DFT results

elementary step CH3OH* → CH2OH* + H* on Mo(110) precovered with 2.3 cyclopentadienyl groups per nm², slab area 1.75 × 10⁻¹⁴ cm² per cell by RPBE//rev-vdW-DF2 => reverse barrier height, Eb,rev, from products at infinite separation on the surface 1.10 eV
reaction NH3* → NH2* + H* on Ru(0001) precovered with 2.9 tmm per nm², 1.02 nm² cell, tmm: trimethylenemethane by RPBE//rev-vdW-DF2 => reverse barrier height, Eb,rev, from products at infinite separation on the surface 1.36 eV, saddle-point energy with respect to the gaseous reactant 1.78 eV, ΔEa,app (covered − clean), with gas-phase reference states 1.05 eV
the reaction HCl* → Cl* + H* on Al-terminated θ-CuAl2(001) precovered with 5.5 Cl per nm², 1.46 nm² cell by RPBE//rev-vdW-DF2 => reverse barrier height, Eb,rev, from products at infinite separation on the surface 1.09 eV
surface reaction SiH4* → SiH3* + H* on the silicon-terminated (111) face of C54-phase TiSi2 at an initial CH3CH(CH3)O coverage of 4.4 per nm², slab area 1.36 × 10⁻¹⁴ cm² per cell by rev-vdW-DF2 (remark: this method missed its lab check on clean surfaces' barriers; the surface itself rearranges; an adsorbed state may be short-lived; the layer has a lower arrangement that the search missed; counts from the reactant's rearranged layer; the top may be too high, as its layer is in a higher form than the reactant's; the search may have missed a lower arrangement of the layer) => reverse barrier height, Eb,rev, from products at infinite separation on the surface 0.67 eV
elementary step SiH2Cl2* → SiHCl2* + H* over Co/Si-terminated CoSi(100) with 20.5 Co adatoms per nm², slab area 1.17 × 10⁻¹⁴ cm² per cell by rev-vdW-DF2 (remark: this method missed its lab check on clean surfaces' barriers; an adsorbed state may be short-lived; the saddle is mainly another motion than the bond's breaking; further bonds break past the saddle) => reverse barrier height, Eb,rev, from products at infinite separation on the surface 2.26 eV
dissociation step CHCC(a) → CH(a) + C2(a) on the Si-terminated CoSi2(111) slab with extra Si preadsorbed at an areal density of 16.1 nm⁻², slab area 1.12 × 10⁻¹⁴ cm² per cell by optB88-vdW//rev-vdW-DF2 (remark: the same calculation in rev-vdW-DF2 missed its lab check on clean surfaces' barriers; the barrier may be too high, as the path starts above the reactants' lowest state; the surface itself rearranges; the products may have a lower form, or attract) => reverse barrier height, Eb,rev, from products at infinite separation on the surface 0.82 eV
the reaction NH* → H* + N* on Rh(111) precovered with 4.0 C per nm², 1.01 nm² cell by optB88-vdW//rev-vdW-DF2 (remark: the same calculation in rev-vdW-DF2 missed its lab check on clean surfaces' barriers) => reverse barrier height, Eb,rev, from products at infinite separation on the surface 0.85 eV, ΔEa,app (covered − clean), with gas-phase reference states 0.35 eV
fluorine transfer to the surface (SiF4* → SiF3* + F*) on tetragonal MoSi2(112) with Si termination and an initial F adatom density of 14.5 nm⁻², slab area 1.24 × 10⁻¹⁴ cm² per cell by rev-vdW-DF2 (remark: this method missed its lab check on clean surfaces' barriers; the surface itself rearranges; the layer rearranges into a higher form than its reference, and a lower one may exist; an adsorbed state may be short-lived; the layer has a lower arrangement that the search missed; counts from the reactant's rearranged layer; the top may be too high, as its layer is in a higher form than the reactant's; may include a further rebuilding of the surface; only an estimate, as no saddle converged) => reverse barrier height, Eb,rev, from products at infinite separation on the surface 2.26 eV
CCH2CH2CCCHCHC* → CCH2CH2C* + CCHCHC* on Ir(111) precovered with 5.8 O atoms/nm², slab area 1.03 × 10⁻¹⁴ cm² per cell by rev-vdW-DF2 (remark: this method missed its lab check on clean surfaces' barriers; the barrier may be too high, as the path starts above the reactants' lowest state; the layer rearranges into a higher form than its reference, and a lower one may exist) => reverse barrier height, Eb,rev, from products at infinite separation on the surface 1.64 eV, ΔEa,app (covered − clean), with gas-phase reference states 1.60 eV
the reaction Ni(CH2CHCH2)* → Ni(CH2CHCH)* + H* on Al/Ni-terminated NiAl(110) precovered with 6.4 Al(CH3) per nm², 0.94 nm² cell by RPBE//rev-vdW-DF2 (remark: the layer rearranges into a higher form than its reference, and a lower one may exist; an adsorbed state may be short-lived) => reverse barrier height, Eb,rev, from products at infinite separation on the surface 0.13 eV
SiH2Cl2* dissociation into SiH2Cl* and Cl* on Si-terminated NbSi2(10-12) with 5.2 preadsorbed I atoms per nm², slab area 1.53 × 10⁻¹⁴ cm² per cell by RPBE//rev-vdW-DF2 (remark: the surface itself rearranges) => reverse barrier height, Eb,rev, from products at infinite separation on the surface 1.92 eV, saddle-point energy with respect to the gaseous reactant 1.80 eV
reaction SiH2I2* → SiH2I* + I* on Si-terminated PtSi(011) (axes b < a < c) precovered with 6.3 Cl per nm², slab area 1.58 × 10⁻¹⁴ cm² per cell by RPBE//rev-vdW-DF2 (remark: the surface itself rearranges; the barrier may be too high, as the path starts above the reactants' lowest state; the layer rearranges into a higher form than its reference, and a lower one may exist) => reverse barrier height, Eb,rev, from products at infinite separation on the surface 1.05 eV